## Imm2 SrSi6N8(010) on P3221 SiO2(10-10)
r²SCAN+rVV10 with HSE06 band edges results
VBM of SrSi6N8 relative to SiO2: 2.18 eV
CBM of SrSi6N8 relative to SiO2: -1.24 eV

## GaN(100) (F-43m)/ScN(100) (Fm-3m)
r²SCAN+rVV10 with HSE06 band edges results
VBM of GaN relative to ScN: -0.67 eV
CBM of GaN relative to ScN: 1.41 eV